{"compound": "Te3S", "space_group": "P3_121", "system": "temperature: 300, doping: 19", "method": "scattering in proportion to the density of states in r²SCAN with spin-orbit coupling", "thermoelectric power for 10¹⁹ electrons/cm³ at room temperature in the DOS scattering model [uV/K]": -256, "p-type Seebeck coefficient S (10¹⁹ cm⁻³, 300 K, DOS-proportional scattering) [uV/K]": 357}
{"compound": "NaBBr4", "space_group": "Cmcm", "method": "r2SCAN meta-GGA", "high-frequency dielectric constant ε_∞ (r2SCAN)": 2.99}
{"compound": "RbN3", "space_group": "C2/m", "method": "r²SCAN, of the electrons alone, at long wavelengths", "refractive index": 1.566, "birefringence": 0.376}
{"compound": "RbCdF3", "space_group": "R-3", "method": "r2SCAN meta-GGA", "ε_inf": 2.13, "lowest optical phonon frequency ω_opt(Γ) [1/cm]": 73, "highest zone-centre vibrational frequency including the LO shift [1/cm]": 394}